crystal, symmetry, system, theory, remark, ΔEf [eV]
tetragonal ZrTiSi2Se2, P4mm, "neutral Ti-site vacancy (V_{Ti}), 48-atom simulation cell, with respect to the elemental phases", DFT-PBEsol, doubtful, 3.74
trigonal HfV3Al2C2, P3m1, "neutral C-site vacancy (v_{C}) (next to 3 Hf and 3 V), 32-atom simulation cell, with respect to the elemental phases", PET-OMAD-S (machine-learned potential), -, 2.63
monoclinic GeSi7, P2/c, "neutral Si-site vacancy (V_{Si}) (site 2 of 4), supercell size: 32 atoms, chemical potential limit: Si-rich", MS0, doubtful: it includes the strain energy of another functional's geometry, 4.42
tetragonal Mg3La4Ag, P4/mmm, "neutral N interstitial (N_{i}), 32-atom simulation cell, with respect to the elemental phases", DFT (LDA), doubtful: it includes the strain energy of another functional's geometry, -2.77
monoclinic SnZrGe2O7, C2, "neutral O-site vacancy (V_{O}) (site 3 of 4), 33-atom simulation cell, with respect to the elemental phases", r2SCAN+D3(BJ), -, 4.00
Ti2Co3Al, P4/mmm, "neutral Co vacancy (next to 4 Al and 4 Ti), 24-atom cell, from the pure elements", PET-OMat-S (machine-learned potential), -, 1.56
ScTaRuIr, F-43m, "neutral Ru-on-Sc antisite, 32-atom cell, from the pure elements", OFR2, -, 1.57
orthorhombic TaNbRu4Co2, Pmm2, "neutral Co-on-Ta antisite defect (Co_{Ta}), 32-atom simulation cell, with respect to the elemental phases", TM, doubtful: it includes the strain energy of another functional's geometry, 2.16
tetragonal MnCu2Ga, P4/mmm, "neutral Cu-on-Ga antisite defect (Cu_{Ga}), 32-atom simulation cell, with respect to the elemental phases", r2SCAN+rVV10, -, 0.64
monoclinic UOs2Si2, C2/m, "neutral Si-site vacancy (V_{Si}), 30-atom simulation cell, with respect to the elemental phases", PET-OMat-S (machine-learned potential), -, 3.47
cubic IrPt7, Fm-3m, "neutral H interstitial (H_{i}), supercell size: 32 atoms, chemical potential limit: Ir-rich", DFT-PBEsol, -, 0.40
cubic uranium dioxide, -, "neutral U-site vacancy (V_{U}), supercell size: 24 atoms, chemical potential limit: O-rich", DFT (r2SCAN), -, -8.52
In4Ga4Se7Te, P1, "neutral In vacancy (site 2 of 4), 32-atom cell, from the pure elements", HSE06+D3(BJ), doubtful: it includes the strain energy of another functional's geometry, 3.45
tetragonal BaFeP, P4/nmm, "neutral Ba-site vacancy (V_{Ba}), 24-atom simulation cell, with respect to the elemental phases", DFT (LDA), doubtful: it includes the strain energy of another functional's geometry, 2.71
orthorhombic SrAgIn2, Cmcm, "neutral Sr-site vacancy (V_{Sr}), 32-atom simulation cell, with respect to the elemental phases", DFT-PBEsol, -, 2.36
cubic Ta3Cu, Pm-3n, "neutral Ta-on-Cu antisite defect (Ta_{Cu}), supercell size: 32 atoms, chemical potential limit: Ta-rich", r2SCAN+SOC, -, -0.36
monoclinic Hf3Cu6Ga5, C2/m, "neutral Hf-site vacancy (V_{Hf}) (12-fold site), 28-atom simulation cell, with respect to the elemental phases", hybrid DFT (HSE06), doubtful: it includes the strain energy of another functional's geometry, 3.01
alpha-niobium dioxide, -, "neutral Nb-site vacancy (V_{Nb}) (site 2 of 2), supercell size: 48 atoms, chemical potential limit: O-rich", LAK, doubtful: it includes the strain energy of another functional's geometry, -4.66
triclinic Ta4VMoC4, P-1, "neutral Ta-site vacancy (v_{Ta}) (site 1 of 2), 30-atom simulation cell, with respect to the elemental phases", r2SCAN+SOC, doubtful: it includes the strain energy of another functional's geometry, 3.62
orthorhombic Hf4PdCu, Cmmm, "neutral Cu-site vacancy (V_{Cu}), 36-atom simulation cell, with respect to the elemental phases", PET-MAD-S 1.6 (machine-learned potential), -, 0.98
orthorhombic Ti2VSi6, C222, "neutral Ti-site vacancy (v_{Ti}), 36-atom simulation cell, with respect to the elemental phases", BEEF-vdW, doubtful: it includes the strain energy of another functional's geometry, 3.90
MgHf2Pd9, P4/mmm, "neutral Pd vacancy (site 3 of 4), 24-atom cell, from the pure elements", DFT (r2SCAN), -, 2.07
tetragonal Y2IrPdC, P4/mmm, "neutral Ir-site vacancy (V_{Ir}), 40-atom simulation cell, with respect to the elemental phases", r2SCAN+SOC, -, 3.71
HfRh2Ga, I4/mmm, "neutral Hf vacancy, 32-atom cell, from the pure elements", DFT (LDA), doubtful: it includes the strain energy of another functional's geometry, 4.22
orthorhombic Cs2TiP2, Ibam, "neutral H interstitial (H_{i}), 30-atom simulation cell, with respect to the elemental phases", DFT (r2SCAN), -, 0.48
orthorhombic BaZnGa, Pnma, "neutral interstitial Zn (Zn_{i}), 24-atom simulation cell, with respect to the elemental phases", GAM, doubtful: it includes the strain energy of another functional's geometry, 2.43
CsTlBr2, R-3m, "neutral Tl interstitial, 28-atom cell, from the pure elements", DFT (r2SCAN), -, 1.50
AlSeO4F, P-1, "neutral Al vacancy (site 1 of 2), 28-atom cell, from the pure elements", DFT (r2SCAN), -, 15.39
trigonal TaPt3Se6Te2, P3m1, "neutral Se-site vacancy (V_{Se}) (site 1 of 6), 36-atom simulation cell, with respect to the elemental phases", rVV10, -, 2.31
CaCu2GaGe, Imm2, "neutral Ge-on-Cu antisite (5-fold site), 25-atom cell, from the pure elements", DFT (r2SCAN), -, -0.41
hexagonal MnPdP, P-62m, "neutral Mn-site vacancy (V_{Mn}), 27-atom simulation cell, with respect to the elemental phases", DFT (r2SCAN), doubtful, 0.64
CaZn2AlSi, I-4m2, "neutral Zn-on-Si antisite, 25-atom cell, from the pure elements", DFT (LDA), doubtful: it includes the strain energy of another functional's geometry, -0.10